First-principles data

When In$_3$O$_4$Cl [P4/mmm, no. 123] is calculated with GGA-PBEsol, the crystal density is 5.989 g/cm3, the mean distance to the closest neighbouring atom is 2.278 Å, the lattice parameter a is 3.836 Å, the lattice constant c is 8.364 Å and the mean first-shell distance ⟨R⟩ for the In site is 2.204 Å. We ran GGA-PBEsol on WNiP2 [P-3m1] and found that its crystal density is 9.578 g/cm3, its mean distance to the closest neighbouring atom is 2.318 Å, its lattice parameter a is 3.314 Å, its lattice constant c is 5.551 Å and its mean W-site bond distance (CN = 6) is 2.467 Å. When Ti3NbO8 [P-4m2] is calculated with GGA-PBEsol, the crystal density is 5.120 g/cm3, the mean distance to the closest neighbouring atom is 1.922 Å, the lattice parameter a is 3.410 Å, the lattice constant c is 10.16 Å and the mean Ti-site bond distance (CN = 4) is 1.927 Å. When PtRuZrSi$_2$ [I$\bar{4}$m2, no. 119] is calculated with GGA-PBE, the crystal density is 9.329 g/cm3, the mean distance to the closest neighbouring atom is 2.491 Å, the lattice parameter a is 3.975 Å, the lattice constant c is 9.992 Å and the mean Pt-site bond distance (CN = 4) is 2.399 Å. When Li2PbGeSe4 [I-4] is calculated with GGA-PBEsol, the crystal density is 4.629 g/cm3, the mean distance to the closest neighbouring atom is 2.499 Å, the lattice parameter a is 6.027 Å, the lattice constant c is 12.04 Å and the mean Li-site bond distance (CN = 4) is 2.604 Å. When Ag3FBr2 [P-3m1] is calculated with GGA-PBE, the crystal density is 6.577 g/cm3, the mean distance to the closest neighbouring atom is 2.730 Å, the lattice parameter a is 4.070 Å, the lattice constant c is 8.843 Å and the mean F-site bond distance (CN = 6) is 2.568 Å. We ran GGA-PBE on Sn$_2$Pt [P31m, no. 157] and found that its crystal density is 10.24 g/cm3, its mean distance to the closest neighbouring atom is 2.743 Å, its lattice parameter a is 6.565 Å, its lattice constant c is 5.636 Å and its mean Sn-site bond distance (CN = 3) is 2.753 Å. When CuFePt3Ni3 [P-4m2] is calculated with GGA-PBE, the crystal density is 13.99 g/cm3, the mean distance to the closest neighbouring atom is 2.592 Å, the lattice parameter a is 3.721 Å, the lattice constant c is 7.551 Å and the mean Cu-site bond distance (CN = 12) is 2.693 Å. We ran GGA-PBEsol on Ni$_2$PtFe$_2$ [R$\bar{3}$m, no. 166] and found that its crystal density is 11.74 g/cm3, its mean distance to the closest neighbouring atom is 2.480 Å, its lattice parameter a is 2.592 Å, its lattice constant c is 30.93 Å and its mean Pt-site bond distance (CN = 12) is 2.634 Å. We ran GGA-PBEsol on Rb$_4$PF [P$\bar{6}$m2, no. 187] and found that its crystal density is 3.357 g/cm3, its mean distance to the closest neighbouring atom is 3.276 Å, its lattice parameter a is 5.509 Å, its lattice constant c is 7.374 Å and its mean F-site bond distance (CN = 3) is 3.181 Å. We ran GGA-PBEsol on Nb$_3$AsP$_2$ [Cm, no. 8] (Cm atomic arrangement with 50% mixed pairs) and found that its crystal density is 7.160 g/cm3, its mean distance to the closest neighbouring atom is 2.532 Å, its lattice parameter a is 11.88 Å, its cell length b is 3.356 Å, its lattice constant c is 10.08 Å and its β (conventional cell) is 106.4 °. When MoWTaN$_3$ [P3m1, no. 156] is calculated with GGA-PBEsol, the crystal density is 13.59 g/cm3, the mean distance to the closest neighbouring atom is 2.178 Å, the lattice parameter a is 2.880 Å, the lattice constant c is 8.552 Å and the mean N-site bond distance (CN = 6) is 2.190 Å. We ran GGA-PBEsol on ZnMgO$_2$ [R$\bar{3}$m, no. 166] and found that its crystal density is 5.299 g/cm3, its mean distance to the closest neighbouring atom is 2.111 Å, its lattice parameter a is 3.006 Å, its lattice constant c is 14.62 Å and its shortest distance between zinc and a neighbouring atom is 2.139 Å. We ran DFT-LDA on FeCa$_2$I$_6$ [Fm$\bar{3}$m, no. 225] and found that its crystal density is 5.425 g/cm3, its mean distance to the closest neighbouring atom is 2.766 Å, its lattice parameter a is 10.32 Å and its mean Ca-site bond distance (CN = 12) is 3.649 Å. When pyrochlore lanthanum stannate (ε$_{biax}$ = -4.5% in the (001) plane) is calculated with GGA-PBEsol, the crystal density is 7.161 g/cm3, the mean distance to the closest neighbouring atom is 2.112 Å, the shortest La nearest-neighbour distance is 2.281 Å, the first-shell La bond distance (max.) is 2.600 Å and the out-of-plane strain normal to (001) is 4.162 %. When Ta$_8$C$_3$N$_5$ [Pmm2, no. 25] (Pmm2 atomic arrangement with 42% mixed pairs) is calculated with GGA-PBE, the crystal density is 14.65 g/cm3, the mean distance to the closest neighbouring atom is 2.194 Å, the lattice parameter a is 3.129 Å, the cell length b is 4.413 Å and the lattice constant c is 12.76 Å. We ran GGA-PBE on Mo$_2$SiGe$_3$ [Amm2, no. 38] and found that its crystal density is 8.128 g/cm3, its mean distance to the closest neighbouring atom is 2.662 Å, its lattice parameter a is 4.675 Å, its cell length b is 4.677 Å, its lattice constant c is 8.182 Å and its mean Mo-site bond distance (CN = 10) is 2.704 Å. When GaMn [P2$_1$3, no. 198] is calculated with GGA-PBE, the crystal density is 7.306 g/cm3, the mean distance to the closest neighbouring atom is 2.549 Å, the lattice parameter a is 4.839 Å and the mean Ga-site bond distance (CN = 13) is 2.778 Å. When AlBP2 [Cmm2] is calculated with rev-vdW-DF2, the crystal density is 2.038 g/cm3, the mean distance to the closest neighbouring atom is 1.970 Å, the lattice parameter a is 3.515 Å, the cell length b is 7.326 Å, the lattice constant c is 6.310 Å and the mean first-shell distance ⟨R⟩ for the P site is 1.922 Å. When SnZn$_4$SiO$_8$ [F$\bar{4}$3m, no. 216] is calculated with GGA-PBE, the crystal density is 5.731 g/cm3, the mean distance to the closest neighbouring atom is 1.901 Å, the lattice parameter a is 8.534 Å and the mean Zn-site bond distance (CN = 6) is 2.145 Å. When CuTa$_2$ [P4/mmm, no. 123] is calculated with GGA-PBE, the crystal density is 13.01 g/cm3, the mean distance to the closest neighbouring atom is 2.604 Å, the lattice parameter a is 4.209 Å, the lattice constant c is 3.067 Å and the mean Ta-site bond distance (CN = 4) is 2.604 Å. We ran GGA-PBE on CoPdSi [F-43m] and found that its crystal density is 7.707 g/cm3, its mean distance to the closest neighbouring atom is 2.383 Å, its lattice parameter a is 5.504 Å and its mean Co-site bond distance (CN = 4) is 2.383 Å. When MoWO$_6$ [P2$_1$/m, no. 11] (P21/m atomic arrangement with 33% mixed pairs) is calculated with rev-vdW-DF2, the crystal density is 6.124 g/cm3, the mean distance to the closest neighbouring atom is 1.788 Å, the lattice parameter a is 3.842 Å, the cell length b is 3.739 Å, the lattice constant c is 14.19 Å and the β (conventional cell) is 91.68 °. When Mg$_5$Se$_2$Te$_3$ [R3m, no. 160] is calculated with GGA-PBE, the crystal density is 3.513 g/cm3, the mean distance to the closest neighbouring atom is 2.692 Å, the lattice parameter a is 4.453 Å, the lattice constant c is 54.67 Å and the mean Mg-site bond distance (CN = 4) is 2.732 Å.